First-principles data

KSnPS4 (space group No. 14), Sn-site Sb
functional: DD-RSH-CAM
transition level above valence band (+1/-1): 2.00 eV
transition level below conduction band (+1/-1): 1.11 eV

SrMg2N2 (space group P-3m1), interstitial Sr
functional: r2SCAN with HSE06 band edges
remark: further charges may be stable
transition level above valence band (+2/+1): 2.86 eV
transition level below conduction band (+2/+1): 0.05 eV
transition level above valence band (+1/0): 2.90 eV
transition level below conduction band (+1/0): 0.01 eV

Sr4Cu2O7 (space group No. 14), O-site F, 4e site (0.31, 0.73, 0.19), in equilibrium with the decomposition products of the host
functional: r2SCAN with HSE06 band edges
remark: further charges may be stable
formation energy with Fermi level in mid gap: 0.49 eV

trigonal LiNbO3, Li-site Hf
functional: DD-RSH-CAM
zero phonon line (hole capture at charge +2): 4.77 eV
relaxation energy (hole capture at charge +2): 0.78 eV
mean phonon energy (hole capture at charge +2): 98 meV
lower bound on the Huang Rhys factor (hole capture at charge +2): 7.9
classical barrier to nonradiative capture (hole capture at charge +2): 5.14 eV
emission peak if radiative (hole capture at charge +2): 3.99 eV

Cu2CdGeSe3S (space group No. 8), Ge vacancy defect
functional: r2SCAN with HSE06 band edges
unpaired electrons (charge +2): 0.00
unpaired electrons (charge 0): 0.00
unpaired electrons (charge -1): 1

Ti3TaO8 (space group P2)
functional: r2SCAN
calculated band gap: 0.24 eV

(11-1)-oriented Cu2ZnSiSe3S surface (space group No. 8), Cu termination above Se, from the bulk band edges
functional: r2SCAN
ionization energy: 5.40 eV

monoclinic Ga2Se3, Ga on the Se site, Wyckoff 4a (0.13, 0.41, 0.36), at the chemical potential limit that most favors the defect
functional: r2SCAN with HSE06 band edges
remark: further charges may be stable
formation energy with Fermi level at valence band top (charge -3): 8.37 eV

MgCdO2 (space group No. 166), O vacancy defect
functional: HSE06
remark: further charges may be stable
transition level above valence band (+2/+1): 2.02 eV
transition level below conduction band (+2/+1): 0.92 eV
transition level above valence band (+1/0): 2.21 eV
transition level below conduction band (+1/0): 0.72 eV

(1-11)-oriented Zr3(AsO4)4(O2)2 surface (space group No. 2), O (out of 3 O) termination above 2 O (out of 3 O) and O
functional: r2SCAN
moment within spheres of topmost atoms (O): 0.64 μB

Ag2Al2TeSe3 (space group C2), (110) surface, ending in Ag over Se, from the bulk band edges
functional: r2SCAN+rVV10
electron affinity: 3.92 eV

(11-20)-oriented MgZnSeS surface (space group No. 160), MgZnSeS termination above MgZnSeS
functional: r2SCAN
outer atoms move out from slab middle (Mg): -0.37 Å
outer atoms move out from slab middle (Zn): -0.46 Å
outer atoms move out from slab middle (Se): 0.16 Å
outer atoms move out from slab middle (S): 0.08 Å

Pr(NH2SO3)3·2H2O (space group No. 2)
functional: r2SCAN+rVV10
remark: 4f levels left out
calculated layer band gap: 5.82 eV
calculated layer least direct gap: 5.84 eV

2H-WS2, Re–C defect pair (Re_W–C_S)
functional: r2SCAN
remark: at or just beyond a band edge in HSE06
transition level above valence band (+1/0): -0.13 eV

MgZn7O8 (space group No. 8), O-site F, Wyck. 2a, frac. coords. 0.78 0 0.67
functional: r2SCAN with HSE06 band edges
transition level above valence band (+1/0): 2.77 eV
transition level below conduction band (+1/0): 0.04 eV

(011)-oriented MgVF6 surface (space group No. 2), F termination above 2 F
functional: r2SCAN+U
mean surface energy: 0.39 J/m²
filled surface states above valence top: 0.38 eV
mean tensile surface stress averaged over directions: 0.2 N/m

Cu3(SeO3)2I2 (space group No. 12)
functional: r2SCAN+rVV10
exfoliation energy: 13.0 meV/Å²
exfoliation energy: 28 meV/atom
layer ionisation energy: 6.45 eV

triclinic CaSi2O5, O-site C, crystallographic site 2i, (x, y, z) = (0.07, 0.2, 0.39)
functional: r2SCAN with HSE06 band edges
remark: further charges may be stable
zero phonon line (hole capture at charge -1): 3.49 eV
relaxation energy (hole capture at charge -1): 1.18 eV
mean phonon energy (hole capture at charge -1): 80 meV
lower bound on the Huang Rhys factor (hole capture at charge -1): 14.9
classical barrier to nonradiative capture (hole capture at charge -1): 1.13 eV
emission peak if radiative (hole capture at charge -1): 2.31 eV

(001)-oriented Sc7GeS5 surface (space group No. 63), a half-occupied layer of S termination above Sc, S and Sc and, on the other side, a half-occupied layer of S termination above Sc
functional: r2SCAN
mean surface energy: 1.04 J/m²
mean tensile surface stress averaged over directions: 1.0 N/m

(100)-oriented Ir2Si surface (space group No. 62), Ir termination above Ir
functional: r2SCAN
surface energy: 2.55 J/m2

(20-1)-oriented Cr2TiS4 surface (space group No. 12), S termination above Cr
functional: r2SCAN
work function: 4.66 eV

C4H6AgN3 (space group I-42d), (100) surface, ending in 2 H over NH2 (out of C2NH2), 2 C, 2 C (out of C2NH2) and 2 H
functional: r2SCAN+rVV10
surface energy: 0.19 J/m2

(20-1)-oriented La4Al2O9 surface (space group No. 14), AlO2 termination above La4O5, from the bulk band edges
functional: HSE06
ionization energy: 5.99 eV

(010)-oriented NaUP3O11 surface (space group No. 14), Na (out of NaO) termination above O (out of NaO), 2 O, O, O, P, PO, O, U, PO, 2 O, O, O, 2 O, PO, U, O, PO, P, O, O, 2 O, NaO, NaO and 2 O
functional: r2SCAN
calculated gap at face: 2.35 eV